Crystal & Functional & Refractive index at 589 nm (at 14° from c) & Refractive index at 589 nm (at 50° from a) & Refractive index at 589 nm (along b) \\
\hline
alpha-samarium metaborate & r2SCAN shifted to the HSE06 gap & 1.70 & 1.77 & 1.78 \\